Calculated properties

r2SCAN+rVV10 gives In5CuPo8 (No. 111) a D_calc of 7.44 g/cm3 and a formation energy with respect to competing phases of 12 meV per atom.
r2SCAN meta-GGA predicts that SrLaMn2O6 (I4/mmm) has a net magnetic moment μ of 0.70 μB/atom.
r2SCAN meta-GGA gives Ti2SrRaO6 (No. 36) a D_calc of 5.82 g/cm3 and an E_coh of 6.28 eV/atom.
RPBE against the same mixture gives Ba2BC3N3 (No. 8) (compare: mixture) a ΔE_RPBE vs. competing-phase mixture of 312 meV per atom.